Simulation summary

formula; symmetry; system; theory; remark; net spin moment of the cell [μB]; largest spin moment on one atom [μB]
VO; P4/nmm, No. 129; neutral missing vanadium atom, 32-atom simulation cell; DFT-HSE06; doubtful; 11; 2.514
BaIrPtO₆; P312, No. 149; neutral interstitial Pt, 27-atom simulation cell; OFR2; -; 5; 0.784
WMoS₂Se₂; P6̄m2, No. 187; substitutional vanadium on the W site (next to 6 S), 1 in every 6 substituted; r2SCAN+rVV10; doubtful; 0.282; 0.223
PuNTe; P4/nmm, No. 129; substitutional Sb on the Te site, dopant: Sb, 12.5%; HSE06+D3(BJ); -; 30.11; 3.915
reidite (ZrSiO₄); I4₁/a, No. 88; substitutional Ru on the Zr site, 1 in every 4 substituted; r2SCAN+rVV10; -; 2; 1.347
Cd₈Se₅Te₃; P3m1, No. 156; neutral missing Cd atom (site 2 of 8), 48-atom simulation cell; DFT-PBEsol; doubtful; 0.261; 0.060
FeZrBr₆; C2/m, No. 12; substitutional Cr on the Fe site, 1 in every 4 substituted; r2SCAN+rVV10; -; 0.004; 3.580
In₇P₃As₄; R3m, No. 160; neutral missing In atom (site 4 of 7), 42-atom simulation cell; r2SCAN+D3(BJ); doubtful: the moment doesn't fit the electron count, so bands are partly filled on this k-mesh; 1.868; 0.415
hexagonal diamond Si; -; substitutional Co dopant, 1 in every 36 substituted; DFT-r2SCAN; doubtful: the moment doesn't fit the electron count, so bands are partly filled on this k-mesh; 0.501; 0.557
RbMgCrF₆; P312, No. 149; substitutional K on the Rb site, dopant: K, 25%; DFT (LDA); -; 12; 2.969
ScInN₂; C2/c, No. 15; neutral interstitial N, 32-atom simulation cell; WC; -; 1; 0.260
BeCu₂SiS₄; I4̄2m, No. 121; substitutional Pb on the Cu site, 1 in every 10 substituted; DFT-HSE06; doubtful; 0.000; 0.000